HSE06 ΔSCF on r2SCAN+rVV10 geometries predicts that a C atom (in C3H9OSi; bonded to 3 H and Si; one of 2 alike) of the adsorbed product of the step O-H* + SiMe3(OMe) → O-SiMe2(OMe)* + CH4 on amorphous SiO2 with 4.1 OH per nm² (coverage 0.69 per nm²) (remark: not checked against measurements; one small patch, and a learned potential made the glass; the surface is metastable, as it has a lower form; the product may have lower forms) has a core-level C 1s binding-energy shift (relative to C bonded to 3 H and Si in gaseous SiMe3(OMe)) of 0.13 eV.